Computed values

the monoclinic CaSi2O5(100) surface was studied in r2SCAN+rVV10, where its VBM depth below vacuum (semi-local functional) equals 7.06 eV and its electron affinity at the semilocal level equals 1.20 eV.
Within r²SCAN, CsNiPd3Te2 (Amm2) is found to have a total magnetic moment per atom of 0.00 μB per atom.
Within RPA, on RPBE's structures, the (100) surface of PdSn2 (Cmce) (sites: 1) is found to have a hydrogen adsorption energy in the random phase approximation of 0.32 eV, an adsorption energy of CO in the random phase approximation of -0.63 eV and a RPA adsorption energy of H relative to that of CO of 0.95 eV.
Within r²SCAN, CaDyScO4 (Pnma) (remark: 4f levels left out) is found to have a calculated smallest valence-to-conduction band separation at the same k-point of 4.05 eV.
LiPr2Ni2 (Cmmm) was studied in r²SCAN, where its crystal density equals 5.85 g/cm³, its energy above the lowest-energy combination of other phases equals 22 meV atom⁻¹ and its electronic density of states at the Fermi level N(EF) equals 0.59 per eV per atom.
Within r²SCAN, LiZn2Be2AlS6 (Pna2_1) is found to have a bulk modulus K of 74 GPa.
MgHfSe3 (P6_322) was studied in r²SCAN, where its G-modulus equals 46 GPa and its elastic modulus equals 117 GPa.
InMo3O6 (P1) was studied in r²SCAN, where its G-modulus equals 28 GPa and its elastic modulus equals 71 GPa.
Within a learned potential (on structures that it relaxed and DFT didn't), Fe2O3 (Cmc2_1) (ion: H, by: interstitial, directions: 1) is found to have a ML-potential diffusion barrier for interstitial hydrogen along the most favourable path of 0.25 eV.
Lu8Si8O27 (P1) was studied in r²SCAN, where its crystal density equals 6.19 g/cm³ and its cohesion energy equals 6.83 eV/atom.
Within r²SCAN, Mo2O3 (Pbcn) is found to have a crystal density of 7.69 g/cm³, an energy above the lowest-energy combination of other phases of 115 meV atom⁻¹ and a cohesion energy of 5.74 eV/atom.
Measurements on TiN (Fm-3m) find a work function of 4.7 eV. Within r²SCAN, the rocksalt TiN(100) surface is found to have a WF of 2.75 eV.
Within r²SCAN, the (11-20) surface of Ga13Al14Ge2As27 (R3) (remark: may be polar) is found to have a surface energy of 1.06 J m-2.
Within r2SCAN+rVV10, Ti3TaVO11 (P2_1/m) is found to have a volume of 11.6 Å³/atom.
LiNiScWO6 (R3) was studied in HSE06, where its formation enthalpy equals -2.43 eV/atom.
Ir2Te3Se3 (R-3) was studied in r2SCAN+rVV10, where its formation enthalpy equals -0.05 eV/atom.